DFT results

Crystal  Method  200 °C forward rate constant, log10(k/s⁻¹)  300 °C forward rate constant, log10(k/s⁻¹)  400 °C forward rate constant, log10(k/s⁻¹)  Base-10 logarithm of the per-site reverse rate constant in s⁻¹ at 300 °C and unit coverages
*MoO2Cl → *MoOCl + *O over Mo(321)  harmonic transition-state theory on RPBE//rev-vdW-DF2  9.3  9.9  10.3  4.8